{"compound": "O vacancy near the interface of Hf₀.₅Zr₀.₅O₂/SiO₂ on Si(001)", "system": "0.1 Å into the amorphous SiO2 from interface 2, the first interface of SiO2 with Hf0.5Zr0.5O2, at a site bonded to 1 Hf + 1 Si + 1 Zr, Fermi level at the VBM of Si, against O2 molecules", "method": "HISS", "remark": "one site in one model; not converged with the cell's size; not checked against measurements", "formation energy for a defect charge of +2 [eV]": 4.29}